Computed values

atomic B at the Si-terminated tetragonal WSi2(112) surface, B coverage 1.2 atoms/nm², lowest-energy site / rev-vdW-DF2 (remark: metastable, as a structure with a displaced host atom lies lower) / h_B above the clean-surface top atomic plane 0.58 angstrom / r(B–nearest Si) 1.91 angstrom / r(B–nearest W) 2.19 angstrom / Bader effective charge of B -1.22 e